First-principles data

* scandium oxychloride (ScOCl) (space group #59): HSE12 mean electron effective mass 1.14 m_e
* C₁₂H₁₂CrO₆ (space group #146): EV93 (remark: doubtful: the result may have an error that comes from the set-up or the analysis) mean electron effective mass 5.66 m_e
* Cs₃MoO₃Br₃ (space group #146): AM05 mean electron effective mass 3.33 m_e
* Pb₂AlNbO₆ (space group #225): DFT (PBEsol) mean electron effective mass 0.56 m_e
* ordered SnTe₀.₂₅S₁.₇₅ (space group #156), -1.5% (0001) biaxial strain: HSE06+D3(BJ) mean electron effective mass 0.42 m_e
* ordered Hf₀.₁₂₅Ti₀.₈₇₅O₂ (space group #1), -1% [001] uniaxial strain: GFN1-xTB (tight binding) (remark: doubtful) mean electron effective mass 3.22 m_e
* Li₂PbGeS₃Se (space group #8): HSE06 hybrid DFT mean electron effective mass 0.38 m_e
* Mg₂LuSbO₆ (space group #146): r2SCAN meta-GGA mean electron effective mass 0.42 m_e